Computed values

Al2PtZn2IrMn2 (No. 115) was studied in HSE06, where its atomic volume equals 14.5 Å³/atom.

Within HSE06, Na4C4P3N (Pmm2) is found to have a calculated bandgap of 3.14 eV.

AuAlB4 (No. 191) was studied in MACE-MPA-0 (machine-learned potential), where its ΔEf equals 0.28 eV per atom.

cesium hexabromotantalate(V) (No. 12) was studied in vdW-DF-C09 (remark: doubtful: it relaxed to a cell whose proportions differ from the given one's by over 8%), where its hole eff. mass (directional harmonic avg.) equals 0.733 m_e.

GaPt2Sc (No. 123) was studied in HSE06 (remark: doubtful), where its average electron speed at the Fermi level equals 9.884 10⁵ m/s.

C10H6Te2 (P-1) was studied in LDA, where its calculated bandgap equals 1.98 eV.

Within r2SCAN+D4, MgZn5S4Se2 (P3m1) (at 4 GPa) is found to have an electron band mass of 0.19 m_e.

Within BEEF-vdW, AlGeTaO6 (P42nm) (+2% uniaxial strain along [001]) is found to have a hole eff. mass (directional harmonic avg.) of 1.664 m_e.

Within r2SCAN+D3(BJ), AsH4Br (No. 129) (using the PH4Br cell parameters) is found to have an electron band mass of 0.46 m_e.

Within PBEsol, GaNiMg (No. 107) (using the MgPdGa cell parameters) is found to have a single-crystal elastic constant C13 of 32.18 GPa, a single-crystal elastic constant C33 of 75.74 GPa, a single-crystal elastic constant C44 of 51.67 GPa and a Poisson's ratio (Voigt–Reuss–Hill average) of 0.254.

Within B3PW91, CdZnCaSeO6 (No. 146) (using the CaZnCdTeO6 cell parameters) (remark: doubtful: a control may not isolate what it is meant to, or may not be quite as described) is found to have a calculated bandgap of 3.17 eV.

Within PBEsol+SOC, Ag2NaGeSi (No. 107) is found to have a calculated bandgap of 0.00 eV.